DFT results

3C-SiC (No. 216), phosphorus replacing silicon next to hydrogen at an interstitial site, 3C polytype, charge +1, spin 1/2, about C3v symmetry
functional: r2SCAN on HSE06 geometries
remark: this charge is never the stable one
net spin on all the C atoms: 0.30 electrons
net spin on all the H atoms: 0.04 electrons
net spin on all the P atoms: 0.37 electrons
net spin on all the Si atoms: 0.29 electrons